Simulation summary

Q: What does LDA give for a 2D slab of ordered WSe1.5Te0.5?
A: The CBM effective mass is 0.35 m_e.

Q: What does PBE+D3(BJ) give for corderoite (Hg3S2Cl2) (at p = 2 GPa) (remark: without LO-TO splitting)?
A: The top zone-centre optical mode is 301 cm^-1.

Q: What does revPBE give for hexagonal close-packed ruthenium metal (-0.8% (10-10) biaxial strain)?
A: The DOS within ~0.2 eV of EF is 0.801 states/eV per atom and the mean magnitude of the group velocity on the Fermi surface is 6.771 10⁵ m/s.

Task: estimate the SevenNet-l3i5 (machine-learned potential) result for Co3Pt2Cu3 (#99) ((001) biaxial strain, ε∥ = -3%, ε⊥ = 0).
Answer: E(ε) − E(0) 36.24 meV/atom and mean in-plane stress σ∥ (positive = tensile) -16.52 GPa